DFT results

* monoclinic RuReO4 in #13: r²SCAN largest site-resolved magnetic moment 0.67 Bohr magnetons, net magnetization 0.19 T, absolute value of the spin polarization at EF 63 %, energetic preference for ferromagnetism over the lowest-lying alternative ordering 13 meV per magnetic atom
* hexagonal Sc2Fe3Co in #194: GGA-PBE largest site-resolved magnetic moment 1.97 Bohr magnetons, net magnetization 0.79 T, absolute value of the spin polarization at EF 9 %, energetic preference for ferromagnetism over the lowest-lying alternative ordering 48 meV per magnetic atom
* tetragonal Rb2CoI4 in #121: r2SCAN+U+rVV10 largest site-resolved magnetic moment 2.61 Bohr magnetons, net magnetization 0.12 T, energetic preference for ferromagnetism over the lowest-lying alternative ordering 1 meV per magnetic atom
* triclinic SrRhF7 in #2: r²SCAN (remark: the magnetic order is undecided) largest site-resolved magnetic moment 0.97 Bohr magnetons, net magnetization 0.17 T, energetic preference for ferromagnetism over the lowest-lying alternative ordering 0.0 meV per magnetic atom
* rhombohedral NaCuNiF6 in #148: r2SCAN+rVV10 largest site-resolved magnetic moment 1.42 Bohr magnetons, net magnetization 0.00 T
* YbPO4 in Cmcm: r²SCAN (remark: the magnetic order is undecided) largest site-resolved magnetic moment 0.93 Bohr magnetons, net magnetization 0.15 T
* rhombohedral MnCl3 in #167: r2SCAN+U largest site-resolved magnetic moment 3.98 Bohr magnetons, net magnetization 0.52 T, absolute value of the spin polarization at EF 100 %, energetic preference for ferromagnetism over the lowest-lying alternative ordering 46 meV per magnetic atom
* rhombohedral La2CoRuO6 in #148: r2SCAN+U largest site-resolved magnetic moment 2.55 Bohr magnetons, net magnetization 0.09 T, energetic preference for ferromagnetism over the lowest-lying alternative ordering -10 meV per magnetic atom
* orthorhombic Fe5O3Cl9 in #38: r2SCAN+U+rVV10 largest site-resolved magnetic moment 3.94 Bohr magnetons, net magnetization 0.00 T, energetic preference for ferromagnetism over the lowest-lying alternative ordering -52 meV per magnetic atom
* rhombohedral Cr7WO12 in #148: r2SCAN+U largest site-resolved magnetic moment 2.47 Bohr magnetons, net magnetization 0.00 T, energetic preference for ferromagnetism over the lowest-lying alternative ordering -117 meV per magnetic atom
* orthorhombic MnCrVO4 in #74: r²SCAN largest site-resolved magnetic moment 3.92 Bohr magnetons, net magnetization 0.46 T, energetic preference for ferromagnetism over the lowest-lying alternative ordering -49 meV per magnetic atom
* hexagonal GdLuMn2I in #186: r2SCAN+rVV10 largest site-resolved magnetic moment 7.22 Bohr magnetons, net magnetization 0.00 T, absolute value of the spin polarization at EF 0.0 %
* L12 FePd3: r²SCAN largest site-resolved magnetic moment 3.57 Bohr magnetons, net magnetization 0.90 T, absolute value of the spin polarization at EF 48 %, energetic preference for ferromagnetism over the lowest-lying alternative ordering 87 meV per magnetic atom [experiment: ordered moment 3.1 μB (Cu3Au type, for Fe, atomically ordered, neutron diffraction), saturation moment per atom 1 μB (Cu3Au type, approximate value)]
* triclinic LuFe2HfO6 in #1: r2SCAN+U largest site-resolved magnetic moment 3.98 Bohr magnetons, net magnetization 0.00 T, energetic preference for ferromagnetism over the lowest-lying alternative ordering -4 meV per magnetic atom
* Na4Fe2SiAs4 in I-42m: r²SCAN largest site-resolved magnetic moment 3.02 Bohr magnetons, net magnetization 0.00 T, energetic preference for ferromagnetism over the lowest-lying alternative ordering -158 meV per magnetic atom
* tetragonal Fe2CoAl2 in #139: r²SCAN largest site-resolved magnetic moment 2.58 Bohr magnetons, net magnetization 0.84 T, absolute value of the spin polarization at EF 52 %, energetic preference for ferromagnetism over the lowest-lying alternative ordering 111 meV per magnetic atom